{"formula": "reaction EtCpH* → (EtCp)* + H* on Si-terminated IrSi(011) (axes b < a < c)", "case": "EtCpH: 1-ethylcyclopentadiene", "xc": "optB88-vdW//rev-vdW-DF2", "remark": "the same calculation in rev-vdW-DF2 missed its lab check", "activation energy from the adsorbed reactant [eV]": 0.85, "transition-state level on the energy profile, with the gas-phase reactant as zero [eV]": -1.03}
{"formula": "cubic C (carbon)", "sg": "#227", "case": "substitutional O, q = +1, S = 1/2, n_def = 1 × 10²⁰ cm⁻³, no scattering by free electrons or holes", "xc": "HSE06 (partly with r2SCAN force constants) + T-matrix and Boltzmann transport", "remark": "the same calculation in r2SCAN missed its lab check on dopants that give free carriers; leaves out scattering by the defect's spin or reorientation; from a small supercell, whose images affect the defect strongly", "average inverse relaxation time for phonon-defect scattering at 4 THz (force-constant change ΔK only) [ns⁻¹]": 0.16, "average inverse relaxation time for phonon-defect scattering at 6 THz (force-constant change ΔK only) [ns⁻¹]": 0.92, "average inverse relaxation time for phonon-defect scattering at 8 THz (force-constant change ΔK only) [ns⁻¹]": 3.4, "average inverse relaxation time for phonon-defect scattering at 12 THz (force-constant change ΔK only) [ns⁻¹]": 29, "average inverse relaxation time for phonon-defect scattering at 16 THz (force-constant change ΔK only) [ns⁻¹]": 96, "average inverse relaxation time for phonon-defect scattering at 24 THz (force-constant change ΔK only) [ns⁻¹]": 110}
{"formula": "polar Pca2₁ phase of ZrO2 with 3.12 cat.% Lu and 3.12 cat.% Nb", "case": "zero external stress, one special quasi-random Zr30LuNbO64 cell, domain-wall-free switching with interchange of the spacer and polar layers", "xc": "r2SCAN+rVV10", "remark": "this method missed its lab check; another path to the same state is lower; real films switch at far lower fields", "intrinsic coercive field from the maximum slope of the switching path, forward [MV/cm]": 15.6, "intrinsic E_c from the steepest slope of the path (backward) [MV/cm]": 15.8}
{"formula": "F adatom layer on the Si/Ti-terminated TiSi2(131) slab (Strukturbericht C54, bulk lattice parameters a < b < c)", "case": "lateral cell area: 1.11 nm²", "xc": "optB88-vdW//rev-vdW-DF2", "remark": "not checked against measurements", "average formation energy per adsorbed species at 12.7 per square nanometre, relative to F2 in the gas phase [eV]": -3.92}
{"formula": "Si (silicon)", "case": "complex of substitutional Zn and substitutional N, charge 0, spin 1/2, about Cs symmetry, nucleus: Zn with 3 Si at 2.39 to 2.48 Å and 1 N at 2.40 Å, part of the defect, 2.48 Å from the atom with the most spin", "xc": "PBEsol on HSE06 geometries", "zinc-67 nuclear quadrupole coupling constant (NQCC) [MHz]": -27.2, "net unpaired spin inside the atomic Voronoi polyhedron [electrons]": 0.082}
{"formula": "gas-phase reaction WO2Cl2 + HF → WO2FCl + HCl", "xc": "r2SCAN-D4//PBE0-D3(BJ)", "heat of reaction at 298 K (ΔH, negative if exothermic) [kJ mol⁻¹]": -4.8}
{"formula": "sinoite (disilicon dinitride oxide)", "case": "missing Si atom, total magnetic moment 1 μB for q = -3 and 0 μB for q = -4", "xc": "DFT-r2SCAN", "remark": "an unsure charge correction; this method missed its lab check", "ε(4-/3-) − E_v [eV]": 3.90, "E_c − ε(4-/3-) [eV]": 1.73}
{"formula": "monoclinic InGaZnO4 (IGZO)", "sg": "#10", "case": "Zn antisite on the Ga site, Ga and Zn ordered in rows, charge +1, spin 1, about Cs symmetry, nucleus: In with 6 O at 2.15 to 2.23 Å, 4.66 Å from the atom with the most spin", "xc": "PBEsol on HSE06 geometries", "remark": "the isotropic part lacks core polarization", "Fermi contact hyperfine parameter a of ¹¹⁵In [MHz]": -24.5, "anisotropic ¹¹⁵In hyperfine interaction constant b (A∥ = a + 2b) [MHz]": 0.41}